Computed values

Formula  Space group  Method  Result
BaAlSn  P-6m2  r2SCAN  volume 32.6 Å³/atom
Y3Ni8Ga  R3m  r2SCAN  states at the Fermi level per eV per atom of its element (Y 4d) 0.44; states at the Fermi level per eV per atom of its element (Ni 3d) 0.74; states at the Fermi level per eV per atom of its element (Ga 4s) 0.055; states at the Fermi level per eV per atom of its element (Ga 4p) 0.61
BiRuO4  Pc  r2SCAN  shear modulus 47.7 GPa; Young's modulus 128 GPa; Poisson ratio 0.35; density 8.20 g/cm³; hydrostatic bulk modulus 132 GPa; universal anisotropy index 3.8
Tb3Ru2Ge3  Cmcm  r2SCAN  volume 20.1 Å³/atom